Simulation summary

| crystal | space group | theory | result |
|---|---|---|---|
| Pb2CdO2I2 | C2/m | r²SCAN+rVV10 | conduction-band effective mass 0.47 m0 |
| PdIn8Sn2 intermetallic | C2/m | r2SCAN | palladium electric field gradient (V_zz) -1.54 ×10²¹ V/m²; quadrupole asymmetry parameter for palladium 0.22; magnitude of C_Q(Pd) 24.5 MHz; highest zero-field quadrupole resonance frequency of the Pd nuclei 7.29 MHz; tin electric field gradient (V_zz) -4.42 ×10²¹ V/m²; quadrupole asymmetry parameter for tin 1 |
| body-centered cubic vanadium | - | r2SCAN | λ_dip (reflectance) 740 nm; reflectance at the dip minimum 45 % |
| rubidium magnesium gold selenide (RbMgAuSe2) | Cmme | HSE06 | computed min. direct gap 2.95 eV; computed band gap with SOC 2.75 eV; computed direct band gap with SOC 2.79 eV |